When interstitial O near the SiO₂/Si(110) interface (1.7 Å deep in the Si from interface 1, bonds to 2 Si at charge 0 vs. 2 Si at charge -2) is calculated with HSE06 (remark: one site in one model; one charge is only metastable; its rebonding leaves an atom further out short of a bond; the defect moves or rebonds away from this site; its depth differs with its charge; this method missed its lab check), the (0/-2) charge transition level above the VBM of amorphous SiO₂ is 5.97 eV and the CTL (0/-2) depth below the a-SiO₂ CBM is 1.50 eV.